First-principles data

[PBEsol] Mn at the symmetric Σ9 (114)[1-10] tilt GB in Cu (fcc), substitutional (Cu replaced), solute loading 3.69 atoms per nm² (remark: a lower structure may exist): m_Mn, magnetic moment of the Mn solute = 3.46 μ_B
[r2SCAN] Mn substituting for Al at the Σ3 (112)[1-10] symmetric tilt grain boundary in CsCl-type RuAl, 2.29 solute atoms/nm² (remark: the functionals differ on the solute's moment): m_Mn, magnetic moment of the Mn solute = 3.02 μ_B
[LDA] Mn substituting for Cu at the (211) twin boundary in θ-CuAl2, 1.36 solute atoms/nm² (remark: may include another fault beside the boundary; the functionals differ on the solute's moment): m_Mn, magnetic moment of the Mn solute = 1.09 μ_B
[LDA] Mn at the (10-12)[1-210] symmetric tilt boundary in hexagonal close-packed Ru, substitutional (Ru replaced), solute loading 5.84 atoms per nm² (remark: the functionals differ on the solute's moment): m_Mn, magnetic moment of the Mn solute = 0.00 μ_B
[LDA] Mn substituting for Al at the Σ3 (111)[1-10] symmetric tilt grain boundary in CsCl-type NiAl, 1.76 solute atoms/nm²: m_Mn, magnetic moment of the Mn solute = 3.37 μ_B
[PBEsol] Mn on the Si site at the (110) twin boundary in MnP-type NiSi, 1.47 solute atoms/nm²: m_Mn, magnetic moment of the Mn solute = 3.30 μ_B
[LDA] Mn substituting for Al at the Σ5 (310)[001] symmetric tilt grain boundary in L12 Al3Sc, 1.89 solute atoms/nm²: m_Mn, magnetic moment of the Mn solute = 1.90 μ_B
[r2SCAN] Mn at the Σ3 STGB (boundary plane (111), tilt axis [1-10]) in bcc Mo, substitutional (Mo replaced), solute loading 2.91 atoms per nm² (remark: the functionals differ on the solute's moment): m_Mn, magnetic moment of the Mn solute = 2.15 μ_B
[LDA] Mn in fcc Rh (at the Σ3 (111)[1-10] coherent twin STGB), substitutional (Rh replaced), solute loading 3.2 atoms per nm²: m_Mn, magnetic moment of the Mn solute = 2.73 μ_B
[PBEsol] Mn substituting for Si at the (011) twin boundary in C54 TiSi2, 0.88 nm⁻² solute, setting a < b < c (remark: the functionals differ on the solute's moment): m_Mn, magnetic moment of the Mn solute = 1.87 μ_B